DFT results

## ilmenite-type lithium metaarsenate in #148
DFT (r2SCAN) results
bulk modulus: 105 GPa